Calculated properties

crystal; functional; remark; result
a single Cu adatom on two layers of pseudomorphic Pd on W(110); DFT-PBEsol; "not checked against measurements; the added element's arrangement is assumed"; hopping diffusion barrier E_hop along the lowest-barrier direction 0.538 eV
single Ru adatom atop a coherently strained Mo monolayer on Ru(0001); DFT-PBEsol; "not checked against measurements; the added element's arrangement is assumed"; hopping diffusion barrier E_hop along the lowest-barrier direction 0.458 eV
single Cu adatom on Ta(110) with Pb in a quarter of its top layer; r2SCAN+rVV10; "not checked against measurements; the added element's arrangement is assumed"; "hopping diffusion barrier E_hop along the lowest-barrier direction 0.873 eV; activation barrier for atomic exchange between the adatom and the surface layer 0.861 eV"
a single Rh adatom on one layer of pseudomorphic Rh on Ir(111); RPBE; "not checked against measurements; functionals disagree on its spin; the added element's arrangement is assumed"; hopping diffusion barrier E_hop along the lowest-barrier direction 0.135 eV
isolated Mo adatom on one Co layer pseudomorphic with Rh(111); DFT-PBEsol; "not checked against measurements; the adatom is metastable, as it's lower once it enters or rearranges the surface; it's partly embedded in the top layer; the added element's arrangement is assumed"; "hopping diffusion barrier E_hop along the lowest-barrier direction 0.641 eV; activation barrier for atomic exchange between the adatom and the surface layer 0.496 eV"
isolated Mo_ad on Cu(100) with a 1/4 ML I adlayer; RPBE; "not checked against measurements; the added element's arrangement is assumed"; hopping diffusion barrier E_hop along the lowest-barrier direction 0.257 eV
single Cu adatom on Mo(110) with Ga in a quarter of its top layer; RPBE; "not checked against measurements; the added element's arrangement is assumed"; "hopping diffusion barrier E_hop along the lowest-barrier direction 0.432 eV; activation barrier for atomic exchange between the adatom and the surface layer 0.972 eV"
single N adatom on the Co(0001) surface; RPBE; the same calculation in r2SCAN+rVV10 missed its lab check on barriers; hopping diffusion barrier E_hop along the lowest-barrier direction 0.441 eV
single Hf adatom on uncoated TiN(100); rev-vdW-DF2; "the same calculation in r2SCAN+rVV10 missed its lab check on barriers; the program warned about an electronic state"; hopping diffusion barrier E_hop along the lowest-barrier direction 0.149 eV